Simulation summary

rVV10 gives a two-dimensional structure of Hf5Se6Te4 (Cm, #8) (layer count 2) a cleavage energy Ecl of 0.38 J m-2.
PBEsol predicts that Ru_Rh (site 2 of 3) in As3InRh4Sr2 (C222, #21) (1 out of 12) has a density of states N(E) averaged over approximately EF ± 0.4 eV of 0.557 states/eV per atom.